First-principles data

Ca3SiO (Imma) / HSE06 with spin–orbit coupling / intrinsic charge-carrier density (ni, 300 K): 6.5e+13 cm^-3 / intrinsic charge-carrier density (ni, 600 K): 6.8e+16 cm^-3 / intrinsic charge-carrier density (ni, 900 K): 9.8e+17 cm^-3
Ag3SbS4 (I-42m, No. 121) / HSE06 with spin–orbit coupling / intrinsic charge-carrier density (ni, 600 K): 4.6e+14 cm^-3 / intrinsic charge-carrier density (ni, 900 K): 4.5e+16 cm^-3
marcasite-type FeSe2 (Pnnm, No. 58) / r2SCAN with spin–orbit coupling (remark: The undoped crystal's own electrons and holes change the coefficient by 10 μV/K or more up to 10¹⁸ per cm³ at 600 K and up to 10¹⁹ at 900 K, and the second set's often at heavier doping and lower temperature too. Those values hang on the gap, and on giving electrons and holes the same relaxation time. r2SCAN usually makes a gap too narrow) / intrinsic charge-carrier density (ni, 600 K): 1.4e+17 cm^-3 / intrinsic charge-carrier density (ni, 900 K): 4.4e+18 cm^-3
Y2GeTaN5 (Cmc2_1, No. 36) / r2SCAN with spin–orbit coupling (remark: The undoped crystal's own electrons and holes change the coefficient by 10 μV/K or more up to 10¹⁸ per cm³ at 600 K and up to 10¹⁹ at 900 K, and the second set's often at heavier doping and lower temperature too. Those values, of which some even have their sign reversed, hang on the gap, and on giving electrons and holes the same relaxation time. r2SCAN usually makes a gap too narrow. HSE06 gives these bands a gap of 1.14 eV) / intrinsic charge-carrier density (ni, 300 K): 8.3e+13 cm^-3 / intrinsic charge-carrier density (ni, 600 K): 1.1e+17 cm^-3 / intrinsic charge-carrier density (ni, 900 K): 1.8e+18 cm^-3
Ba3SnO (Imma, No. 74) / r2SCAN with spin–orbit coupling (remark: The undoped crystal's own electrons and holes change the coefficient by 10 μV/K or more up to 10¹⁹ per cm³ at 300 K, up to 10²⁰ at 600 K and up to 10²⁰ at 900 K, and the second set's often at heavier doping and lower temperature too. Those values hang on the gap, and on giving electrons and holes the same relaxation time. r2SCAN usually makes a gap too narrow. HSE06 gives these bands a gap of 0.02 eV) / intrinsic charge-carrier density (ni, 300 K): 6.7e+18 cm^-3 / intrinsic charge-carrier density (ni, 600 K): 2.4e+19 cm^-3 / intrinsic charge-carrier density (ni, 900 K): 5.6e+19 cm^-3
InTiF5 (Immm) / r2SCAN+U with spin–orbit coupling / intrinsic charge-carrier density (ni, 900 K): 2.1e+16 cm^-3
FeAl3 (P4_2/mnm, No. 136) / r2SCAN with spin–orbit coupling (remark: The undoped crystal's own electrons and holes change the coefficient by 10 μV/K or more up to 10¹⁸ per cm³ at 300 K, up to 10¹⁹ at 600 K and up to 10²⁰ at 900 K, and the second set's often at heavier doping and lower temperature too. Those values hang on the gap, and on giving electrons and holes the same relaxation time. HSE06 gives these bands a gap of 0.65 eV) / intrinsic charge-carrier density (ni, 300 K): 2.1e+17 cm^-3 / intrinsic charge-carrier density (ni, 600 K): 9.8e+18 cm^-3 / intrinsic charge-carrier density (ni, 900 K): 5.3e+19 cm^-3
ullmannite-type BiIrTe / r2SCAN with spin–orbit coupling (remark: The undoped crystal's own electrons and holes change the coefficient by 10 μV/K or more up to 10¹⁸ per cm³ at 600 K and up to 10¹⁹ at 900 K, and the second set's often at heavier doping and lower temperature too. Those values hang on the gap, and on giving electrons and holes the same relaxation time. r2SCAN usually makes a gap too narrow. HSE06 gives these bands a gap of 0.86 eV) / intrinsic charge-carrier density (ni, 300 K): 5.6e+14 cm^-3 / intrinsic charge-carrier density (ni, 600 K): 5.3e+17 cm^-3 / intrinsic charge-carrier density (ni, 900 K): 7.8e+18 cm^-3